With DFT-HSE06, we obtain for Na8SrZnW2N8 (C2) a calculated band gap of 2.70 eV. With DFT-HSE06, we obtain for Ba$_3$AlO$_3$NH$_2$ (Fmm2) a calculated band gap of 4.46 eV. With DD-RSH-CAM with spin-orbit coupling, we obtain for BeGaAlO$_4$ (Pnma) a calculated band gap of 8.34 eV. With DFT-HSE06, we obtain for KLaBiScO$_6$ (Pc) a calculated band gap of 3.46 eV. Calculations on ThRu$_2$P$_2$ (Pnma) with r2SCAN+rVV10 yield a calculated band gap of 0.28 eV. With DFT-r2SCAN, we obtain for Mg$_{11}$PdZr$_6$O$_{24}$ (Cm) a calculated band gap of 1.34 eV. Calculations on europium(II) metaborate (C2/c) with DFT-HSE06 yield a calculated band gap of 3.22 eV. Calculations on HgZnBeTe$_3$ (Pmn2$_1$) with r2SCAN+rVV10 yield a calculated band gap of 1.16 eV. With DFT-HSE06, we obtain for CsEuF$_4$ (Pnma) a calculated band gap of 4.66 eV. Calculations on Na6O(SeO4)2 (Fm-3m) with DFT-HSE06 yield a calculated band gap of 3.27 eV. Calculations on Be$_2$PoTe (P3m1) with HSE06 with spin-orbit coupling yield a calculated band gap of 1.80 eV. Calculations on BaCaN (F-43m) with r2SCAN+rVV10 yield a calculated band gap of 0.00 eV. Calculations on KSnP (P6$_3$mc) with DFT-HSE06 yield a calculated band gap of 1.47 eV. With HSE06 with spin-orbit coupling, we obtain for Al$_2$SnTe$_4$ (I422) a calculated band gap of 0.99 eV. Calculations on Gd3Y5O12 (P1) with DFT-HSE06 yield a calculated band gap of 5.40 eV. With r2SCAN+rVV10, we obtain for Sc3Zr4Ge6Te (Pmmn) a calculated band gap of 0.00 eV. Calculations on HfSnO$_4$ (Pmmm) with DD-r2SCANH with spin-orbit coupling yield a calculated band gap of 4.35 eV. With DFT-HSE06, we obtain for chalcopyrite zinc silicon nitride a calculated band gap of 4.59 eV. Measurements on NbOs (phase not stated) find a band gap of 0 eV (a metal, no gap). Calculations on NbOs (P4/mmm) with DFT-r2SCAN yield a calculated band gap of 0.00 eV. In experiments on Bi2Se3 (tetradymite, R-3m), the band gap is 0.27 eV (298 K). Calculations on bismuth(III) selenide (P-31c) with DFT-HSE06 yield a calculated band gap of 0.92 eV. With DFT-HSE06, we obtain for W$_3$Se$_2$S$_4$ (Cm) a calculated band gap of 1.50 eV. Measurements on CsBr (Pm-3m) find a band gap of 7.3 eV. With r2SCAN+rVV10, we obtain for rock-salt CsBr (Fm-3m) a calculated band gap of 4.87 eV. With DFT-HSE06, we obtain for BaCa$_4$Si$_2$N$_6$ (C2/c) a calculated band gap of 3.21 eV. Calculations on MgCdSi$_2$As$_4$ (I-4) with G0W0 with spin-orbit coupling yield a calculated band gap of 2.05 eV.